Calculated properties

scalar-relativistic MP2 gives an isolated pair of neutral Rb and Sr atoms (lowest electronic state found, spin-unrestricted) (remark: unlike r2SCAN's) a 2M_S at R = 0.4 Å of 3.

scalar-relativistic r²SCAN predicts that an isolated pair of neutral Al and K atoms (lowest electronic state found, spin-unrestricted) has a 2M_S at R = 1.3 Å of 2, a 2M_S at R = 1.4 Å of 2, a 2M_S at R = 1.5 Å of 2, a 2M_S at R = 1.6 Å of 2, a 2M_S at R = 1.8 Å of 2 and a 2M_S at R = 2 Å of 2.

scalar-relativistic LDA predicts that an isolated neutral Sr–Ba atom pair (lowest-energy state found, separate α and β spatial orbitals) (remark: unlike r2SCAN's) has a 2M_S at R = 0.6 Å of 2, a 2M_S at R = 0.7 Å of 0.00, a 2M_S at R = 1.4 Å of 2, a 2M_S at R = 1.5 Å of 2 and a 2M_S at R = 1.6 Å of 2.

scalar-relativistic ωB97M-V gives an isolated pair of neutral B and W atoms (lowest electronic state found, spin-unrestricted) (remark: unlike r2SCAN's) a 2M_S at R = 1.2 Å of 1.

scalar-relativistic r²SCAN gives an isolated neutral Mg–K atom pair (lowest-energy state found, separate α and β spatial orbitals) a 2M_S at R = 0.4 Å of 1, a 2M_S at R = 0.45 Å of 3, a 2M_S at R = 0.5 Å of 3, a 2M_S at R = 0.6 Å of 3, a 2M_S at R = 0.7 Å of 1 and a 2M_S at R = 0.8 Å of 1.

scalar-relativistic r²SCAN predicts that an isolated neutral Al–Sn atom pair (lowest-energy state found, separate α and β spatial orbitals) has a 2M_S at R = 0.6 Å of 1, a 2M_S at R = 0.7 Å of 1, a 2M_S at R = 0.8 Å of 1, a 2M_S at R = 0.9 Å of 1, a 2M_S at R = 1 Å of 1 and a 2M_S at R = 1.1 Å of 1.

scalar-relativistic r²SCAN gives an isolated neutral In–Tl atom pair (lowest-energy state found, separate α and β spatial orbitals) a 2M_S at R = 2.6 Å of 2.

scalar-relativistic ωB97M-V gives an isolated neutral Mn–Tl atom pair (lowest-energy state found, separate α and β spatial orbitals) (remark: unlike r2SCAN's) a 2M_S at R = 1.2 Å of 4 and a 2M_S at R = 1.5 Å of 2.

scalar-relativistic LDA gives an isolated neutral Rh–Re atom pair (lowest-energy state found, separate α and β spatial orbitals) (remark: unlike r2SCAN's) a 2M_S at R = 1.8 Å of 2.

scalar-relativistic CCSD(T) gives an isolated Ag⁰–Ag⁰ atom pair (lowest-energy state found, separate α and β spatial orbitals) (remark: unlike r2SCAN's) a 2M_S at R = 1.1 Å of 4.

scalar-relativistic ωB97M-V predicts that an isolated neutral Cu–Br atom pair (lowest-energy state found, separate α and β spatial orbitals) (remark: unlike r2SCAN's) has a 2M_S at R = 0.5 Å of 0.00.

scalar-relativistic r²SCAN predicts that an isolated neutral N–Tl atom pair (lowest-energy state found, separate α and β spatial orbitals) has a 2M_S at R = 1.1 Å of 0.00, a 2M_S at R = 1.2 Å of 0.00, a 2M_S at R = 1.3 Å of 0.00, a 2M_S at R = 1.4 Å of 0.00, a 2M_S at R = 1.5 Å of 0.00 and a 2M_S at R = 1.6 Å of 0.00.

scalar-relativistic r²SCAN predicts that an isolated neutral Cl–Xe atom pair (lowest-energy state found, separate α and β spatial orbitals) has a 2M_S at R = 0.7 Å of 3, a 2M_S at R = 0.8 Å of 3, a 2M_S at R = 0.9 Å of 1, a 2M_S at R = 1 Å of 1, a 2M_S at R = 1.1 Å of 1 and a 2M_S at R = 1.2 Å of 1.

scalar-relativistic r²SCAN predicts that an isolated neutral Ti–Pd atom pair (lowest-energy state found, separate α and β spatial orbitals) (remark: spin-contaminated, so the true ground state's may differ) has a 2M_S at R = 0.6 Å of 2.

scalar-relativistic MP2 predicts that an isolated neutral P–Lu atom pair (lowest-energy state found, separate α and β spatial orbitals) (remark: unlike r2SCAN's) has a 2M_S at R = 0.45 Å of 0.00 and a 2M_S at R = 1.2 Å of 0.00.

scalar-relativistic PBE0 predicts that an isolated pair of neutral He and Sr atoms (lowest electronic state found, spin-unrestricted) (remark: unlike r2SCAN's) has a 2M_S at R = 0.1 Å of 2, a 2M_S at R = 0.45 Å of 0.00 and a 2M_S at R = 0.5 Å of 0.00.

scalar-relativistic LDA gives an isolated pair of neutral C and Fe atoms (lowest electronic state found, spin-unrestricted) (remark: unlike r2SCAN's) a 2M_S at R = 0.2 Å of 0.00, a 2M_S at R = 0.45 Å of 0.00, a 2M_S at R = 0.5 Å of 0.00, a 2M_S at R = 0.9 Å of 0.00 and a 2M_S at R = 1 Å of 0.00.

scalar-relativistic LDA predicts that an isolated neutral Ar–Bi atom pair (lowest-energy state found, separate α and β spatial orbitals) (remark: unlike r2SCAN's) has a 2M_S at R = 0.5 Å of 1.

scalar-relativistic Hartree-Fock gives an isolated neutral Y–Cs atom pair (lowest-energy state found, separate α and β spatial orbitals) (remark: unlike r2SCAN's) a 2M_S at R = 0.5 Å of 6, a 2M_S at R = 0.6 Å of 2, a 2M_S at R = 1.2 Å of 4, a 2M_S at R = 1.3 Å of 4, a 2M_S at R = 1.5 Å of 4 and a 2M_S at R = 1.6 Å of 2.

scalar-relativistic r²SCAN predicts that an isolated neutral Te–Xe atom pair (lowest-energy state found, separate α and β spatial orbitals) (remark: spin-contaminated, so the true ground state's may differ) has a 2M_S at R = 0.4 Å of 0.00, a 2M_S at R = 0.6 Å of 0.00 and a 2M_S at R = 0.9 Å of 0.00.

scalar-relativistic Hartree-Fock predicts that an isolated neutral Na–Hg atom pair (lowest-energy state found, separate α and β spatial orbitals) (remark: unlike r2SCAN's) has a 2M_S at R = 0.7 Å of 3.

scalar-relativistic ωB97M-V predicts that an isolated neutral Pd–La atom pair (lowest-energy state found, separate α and β spatial orbitals) (remark: unlike r2SCAN's) has a 2M_S at R = 0.45 Å of 1 and a 2M_S at R = 0.7 Å of 5.

scalar-relativistic r²SCAN gives an isolated As⁰–As⁰ atom pair (lowest-energy state found, separate α and β spatial orbitals) a 2M_S at R = 2 Å of 0.00.

scalar-relativistic MP2 gives an isolated pair of neutral B and Sb atoms (lowest electronic state found, spin-unrestricted) (remark: unlike r2SCAN's) a 2M_S at R = 0.125 Å of 2, a 2M_S at R = 1.8 Å of 0.00 and a 2M_S at R = 2 Å of 0.00.